First-principles data

HgZnF4 in I41/a
functional: G0W0 from r2SCAN (with r2SCAN's spin-orbit coupling added)
calculated least direct gap by G0W0 with spin-orbit coupling: 4.92 eV
calculated excess of the least direct gap over the band gap by G0W0 with spin-orbit coupling: 0.04 eV

rhombohedral Cd3YCsS5 in R3m, No. 160
functional: HSE06
calculated band gap: 2.7 eV

triclinic LuNaP2S6 in P-1, No. 2
functional: r²SCAN
energy given off on taking up O2: 6.29 eV per molecule
mass that the first step takes up as O2: 14.2 %

monoclinic GaAgB4S8 in C2, No. 5
functional: r²SCAN
calculated least direct gap: 1.28 eV

orthorhombic Na2RbH3 in Immm, No. 71
functional: r²SCAN
volume: 18 Å³/atom

orthorhombic Hg2Na5 in Ibam, No. 72
functional: PBE
density: 4.06 g/cm³
energy above competing phases: 4 meV/atom
cohesive energy: 1.00 eV/atom
states at Fermi level: 0.39 per eV per atom

rhombohedral Ga3Li11 in R3m, No. 160
functional: PBE
volume: 16 Å³/atom

SrCaN in R3m
functional: r2SCAN+rVV10
energy of formation: -0.8 eV/atom

hexagonal GaNiPa in P-62m, No. 189
functional: r²SCAN
energy of formation: -0.5 eV/atom

TlGaF6 in R-3
functional: HSE06
calculated least direct gap: 5.04 eV

alpha-lithium metaborate, non-spin-polarized
functional: r2SCAN+rVV10
energy of formation: -2.6 eV/atom
experimental value: LiBO2 (monoclinic, P21/c): formation enthalpy = -1019.2 kJ/mol, or -2.6408 eV/atom (298 K)

hexagonal GaPtPa in P-62m, No. 189
functional: PBEsol
calculated band gap: 0.0 eV